When MoO2I2* → MoO2I* + I* on Mo(321) precovered with 12.6 NH/nm² (1.11 nm² cell) is calculated with harmonic transition-state theory on optB88-vdW//rev-vdW-DF2 (remark: the same calculation in rev-vdW-DF2 missed its lab check on clean surfaces' barriers; it may split as it lands; may be too fast, as any rise to the separated fragments isn't counted), the log10 of the forward rate constant in s⁻¹ at 200 °C is 8.4, the log10 of the forward rate constant in s⁻¹ at 300 °C is 9.2 and the log10 of the forward rate constant in s⁻¹ at 400 °C is 9.7.
When the reaction HCOOH* → HCO* + OH* on Ru(10-15) precovered with 1.8 (EtCp) per nm² (1.69 nm² cell) is calculated with harmonic transition-state theory on optB88-vdW//rev-vdW-DF2 (remark: the same calculation in rev-vdW-DF2 missed its lab check on clean surfaces' barriers; an adsorbed state may be short-lived), the log10 of the forward rate constant in s⁻¹ at 200 °C is 8.7, the log10 of the forward rate constant in s⁻¹ at 300 °C is 9.5 and the log10 of the forward rate constant in s⁻¹ at 400 °C is 10.0.
When the reaction Al(N(CH3)2)3* → Al(N(CH3)2)2* + N(CH3)2* on Al/Cu-terminated θ-CuAl2(101) is calculated with harmonic transition-state theory on rev-vdW-DF2 (remark: this method missed its lab check on barriers), the log10 of the forward rate constant in s⁻¹ at 200 °C is 8.3, the log10 of the forward rate constant in s⁻¹ at 300 °C is 9.1, the log10 of the forward rate constant in s⁻¹ at 400 °C is 9.7, the log10 kb (s⁻¹ per site, unit coverages) at 300 °C is 9.2 and the log₁₀ of the surface reaction probability per collision from the gas phase at 300 °C is 0.0.
We ran harmonic transition-state theory on optB88-vdW//rev-vdW-DF2 on the surface reaction SiHCl3* → SiHCl2* + Cl* over NiSi(111) (Ni/Si termination) at an acac coverage of 1.9 per nm² (1.54 nm² cell, acac: acetylacetonate) (remark: the same calculation in rev-vdW-DF2 missed its lab check on clean surfaces' barriers; the path may rise further; only an estimate, as no saddle converged) and found that its log10 of the forward rate constant in s⁻¹ at 200 °C is 6.6, its log10 of the forward rate constant in s⁻¹ at 300 °C is 7.5, its log10 of the forward rate constant in s⁻¹ at 400 °C is 8.1, its log10 kb (s⁻¹ per site, unit coverages) at 300 °C is -2.2 and its log10 of the reactive sticking coefficient at 300 °C, neglecting site blocking by the layer is -3.3.
We ran harmonic transition-state theory on r2SCAN+rVV10//rev-vdW-DF2 on the reaction Rh(CH2CHCH2)(CO)2* → Rh(CH2CHCH)(CO)2* + H* on Rh(211) precovered with 7.5 O per nm² (1.07 nm² cell) (remark: the same calculation in rev-vdW-DF2 missed its lab check on clean surfaces' barriers; the layer rearranges into a higher form than its reference, and a lower one may exist; the slab's lower magnetic state isn't used; may be too fast, as any rise to the separated fragments isn't counted) and found that its log10 of the forward rate constant in s⁻¹ at 200 °C is 7.4, its log10 of the forward rate constant in s⁻¹ at 300 °C is 8.4, its log10 of the forward rate constant in s⁻¹ at 400 °C is 9.0 and its log10 of the reactive sticking coefficient at 300 °C, neglecting site blocking by the layer is 0.0.
When the elementary step CH3N(CH2)CH3* → CH3N(CH)CH3* + H* at the Al/Ru-terminated (110) surface of RuAl is calculated with harmonic transition-state theory on optB88-vdW//rev-vdW-DF2 (remark: the same calculation in rev-vdW-DF2 missed its lab check on barriers), the log10 of the forward rate constant in s⁻¹ at 200 °C is 11.1, the log10 of the forward rate constant in s⁻¹ at 300 °C is 11.5, the log10 of the forward rate constant in s⁻¹ at 400 °C is 11.7 and the log10 kb (s⁻¹ per site, unit coverages) at 300 °C is 7.3.
When the reaction Ir(C2H4)2(Cp)* → Ir(C2H4)2* + (Cp)* on Ir(111) precovered with 7.4 O per nm² (1.61 nm² cell) is calculated with harmonic transition-state theory on r2SCAN+rVV10//rev-vdW-DF2 (remark: the same calculation in rev-vdW-DF2 missed its lab check on clean surfaces' barriers; the barrier may be far too high, as the path may not begin at the reactant's lowest pose; DFT didn't follow the whole path; may be too fast, as any rise to the separated fragments isn't counted), the log10 of the forward rate constant in s⁻¹ at 200 °C is -5.7, the log10 of the forward rate constant in s⁻¹ at 300 °C is -2.4 and the log10 of the forward rate constant in s⁻¹ at 400 °C is 0.0.
We ran harmonic transition-state theory on r2SCAN+rVV10//rev-vdW-DF2 on the reaction Ti(N(CH3)2)2Cl2* → Ti(N(CH3)2)2Cl* + Cl* on Al-terminated Al3Ti(110) precovered with 2.9 N(CH3)2 per nm² (1.4 nm² cell) (remark: the same calculation in rev-vdW-DF2 missed its lab check on clean surfaces' barriers; the layer rearranges into a higher form than its reference, and a lower one may exist; the barrier may be too high, as the path starts above the reactants' lowest state; may include the slab's own magnetism; the program warned about an electronic state; may be too fast, as any rise to the separated fragments isn't counted) and found that its log10 of the forward rate constant in s⁻¹ at 200 °C is 5.7, its log10 of the forward rate constant in s⁻¹ at 300 °C is 6.8 and its log10 of the forward rate constant in s⁻¹ at 400 °C is 7.5.